First-principles data

compound  space group  functional  remark  saturation current density [A/cm²]
ZnCd₂Se₃  Imm2, #44  a photodiode's simulation (drift-diffusion, with HSE06's gap and carriers and r²SCAN+rVV10's spectrum)  for evenly absorbed light, since the calculation absorbs none  573.3
TbLiCs₂Cl₆  Fm3̄m, #225  a photodiode's simulation (drift-diffusion, with HSE06's gap and AMSET on r²SCAN's bands)  for evenly absorbed light, since the calculation absorbs none  2765.8
CaGe₃Se₄  Pm, #6  a photodiode's simulation (drift-diffusion, with HSE06's gap and carriers and r²SCAN+rVV10's spectrum)  -  1870.0